L12 TaCo$_{3}$(1 0 0) (Pm$\bar{3}$m) was studied in r2SCAN meta-GGA, where its surface formation energy equals 2.7 J/m^2.
Within r2SCAN meta-GGA, Ta$_{2}$Co$_{5}$Rh(1 0 0) (P4/mmm) is found to have a surface formation energy of 2.7 J/m^2.
3R-NbS$_{2}$(01$\bar{1}$8) was studied in r2SCAN+rVV10, where its surface formation energy equals 0.7 J/m^2.
Within r2SCAN+rVV10, MgCrO$_{4}$(0 0 1) (C2/m) (non-spin-polarized) is found to have a surface formation energy of 0.6 J/m^2.
Within r2SCAN meta-GGA, ZnBe$_{2}$S$_{3}$(3 1 0) (Cmc2$_{1}$) is found to have a surface formation energy of 0.6 J/m^2.
Within r2SCAN meta-GGA, NiPt$_{3}$Al$_{4}$(11$\bar{2}$0) (R3) (non-spin-polarized) is found to have a surface formation energy of 2.0 J/m^2.
Within r2SCAN meta-GGA, the (331) surface of Ho2V2O7 (Fd-3m) is found to have a surface formation energy of 1.1 J/m^2.
Ta$_{2}$O$_{5}$(0 0 1) (C2/m) was studied in r2SCAN meta-GGA (remark: may be polar), where its surface formation energy equals 1.4 J/m^2.
The (101) surface of TaW2Mo (P1) was studied in r2SCAN meta-GGA, where its surface formation energy equals 3.6 J/m^2.
Ca$_{5}$Y$_{4}$Ge$_{10}$(0 0 1) (Amm2) (alternative termination) was studied in r2SCAN meta-GGA, where its surface formation energy equals 0.5 J/m^2.
Within r2SCAN+rVV10, the (110) surface of Tl2HfO3 (Cmcm) is found to have a surface formation energy of 0.3 J/m^2.
Within r2SCAN meta-GGA, AgGaO$_{2}$(2 1 0) (Pna2$_{1}$) is found to have a surface formation energy of 1.0 J/m^2.
Within r2SCAN meta-GGA, the (001) surface of LaB3N (I4/mmm) is found to have a surface formation energy of 1.3 J/m^2.
Within r2SCAN meta-GGA, the (10-11) surface of Mn2HfO6 (P-31m) is found to have a surface formation energy of 1.4 J/m^2.
Within r2SCAN+rVV10, Na$_{3}$SbO$_{4}$(0 1 0) (P2/c) is found to have a surface formation energy of 0.8 J/m^2.
NiGaSn(01$\bar{1}$8) (R$\bar{3}$m) (non-spin-polarized) was studied in DFT (PBEsol), where its surface formation energy equals 1.0 J/m^2.
LiSr$_{2}$OsO$_{6}$(2 1 3) (I4/m) was studied in r2SCAN meta-GGA, where its surface formation energy equals 0.8 J/m^2.
Lu$_{2}$Hf$_{3}$(0 1 0) (P2$_{1}$/m) was studied in r2SCAN meta-GGA, where its surface formation energy equals 1.6 J/m^2.
Within r2SCAN+rVV10, LaTa$_{2}$O$_{6}$(1 1 0) (C2/m) is found to have a surface formation energy of 1.2 J/m^2.
half-Heusler LiGaSn(1 1 1) was studied in r2SCAN meta-GGA, where its surface formation energy equals 0.8 J/m^2.
Within r2SCAN+U+rVV10, a MnC2H3PO6·2H2O(011) slab (#14) is found to have a surface formation energy of 0.5 J/m^2.
Within r2SCAN meta-GGA, the (100) surface of Na8SrZnW2N8 (P1) (remark: may be polar) is found to have a surface formation energy of 0.3 J/m^2.
CsV$_{4}$O$_{8}$(0 0 1) (Cm) was studied in r2SCAN meta-GGA (remark: may be polar), where its surface formation energy equals 0.4 J/m^2.
Within r2SCAN meta-GGA, ordered OsGe$_{0.5}$Si$_{0.5}$(0 0 1) (P2$_{1}$) (remark: may be polar) is found to have a surface formation energy of 2.1 J/m^2.